Calculated properties

AgGeTe2 in Pmn21 | r²SCAN+rVV10 | reflectance at a wavelength of 450 nm: 35 % | reflectance at a wavelength of 550 nm: 37 % | reflectance at a wavelength of 633 nm: 38 % | reflectance at a wavelength of 650 nm: 38 %
Ti4PTe5 in C2/m | DFT-r2SCAN | reflectance at a wavelength of 450 nm: 40 % | reflectance at a wavelength of 550 nm: 37 % | reflectance at a wavelength of 633 nm: 42 % | reflectance at a wavelength of 650 nm: 44 %
Pd2Au in I4/mmm | DFT-r2SCAN | reflectance at a wavelength of 450 nm: 57 % | reflectance at a wavelength of 550 nm: 64 % | reflectance at a wavelength of 633 nm: 67 % | reflectance at a wavelength of 650 nm: 67 %
La3Pd7B2 in R-3m | DFT-r2SCAN | reflectance at a wavelength of 450 nm: 48 % | reflectance at a wavelength of 550 nm: 50 % | reflectance at a wavelength of 633 nm: 54 % | reflectance at a wavelength of 650 nm: 54 %
Ag2Zn2Ga in C2/c | DFT-r2SCAN | reflectance at a wavelength of 450 nm: 73 % | reflectance at a wavelength of 550 nm: 68 % | reflectance at a wavelength of 633 nm: 68 % | reflectance at a wavelength of 650 nm: 68 %
La3NiRh2InSn2 in Amm2 | DFT-r2SCAN | reflectance at a wavelength of 450 nm: 50 % | reflectance at a wavelength of 550 nm: 53 % | reflectance at a wavelength of 633 nm: 55 % | reflectance at a wavelength of 650 nm: 56 %
Ba2Ni2Au in Immm | DFT-r2SCAN | reflectance at a wavelength of 450 nm: 51 % | reflectance at a wavelength of 550 nm: 51 % | reflectance at a wavelength of 633 nm: 50 % | reflectance at a wavelength of 650 nm: 50 %
CaAg2Ge in Cmc21 | DFT-r2SCAN | reflectance at a wavelength of 450 nm: 58 % | reflectance at a wavelength of 550 nm: 55 % | reflectance at a wavelength of 633 nm: 57 % | reflectance at a wavelength of 650 nm: 56 %
Nb12Ga3Ge in Pmmm | DFT-r2SCAN | reflectance at a wavelength of 450 nm: 53 % | reflectance at a wavelength of 550 nm: 58 % | reflectance at a wavelength of 633 nm: 59 % | reflectance at a wavelength of 650 nm: 58 %
La2PtGa in P21/m | DFT-r2SCAN | reflectance at a wavelength of 450 nm: 40 % | reflectance at a wavelength of 550 nm: 51 % | reflectance at a wavelength of 633 nm: 58 % | reflectance at a wavelength of 650 nm: 60 %
TiMoPt2 in P4/mmm | DFT-r2SCAN | reflectance at a wavelength of 450 nm: 62 % | reflectance at a wavelength of 550 nm: 60 % | reflectance at a wavelength of 633 nm: 61 % | reflectance at a wavelength of 650 nm: 61 %
MoRu2 in P63/mmc | DFT-r2SCAN | reflectance at a wavelength of 450 nm: 69 % | reflectance at a wavelength of 550 nm: 71 % | reflectance at a wavelength of 633 nm: 71 % | reflectance at a wavelength of 650 nm: 71 %